First-principles data

Crystal & Symmetry & Theory & Remark & N(E) within ~0.4 eV of E$_{F}$ [states/eV per atom] & Spin polarisation near the Fermi level [%] \\
\hline
Fe4Co4SiGe3 & Pm & HSE12s & doubtful: the cells may be in different spin or electronic states, so their differences needn't come from the stated change & 0.254 & -18.23 \\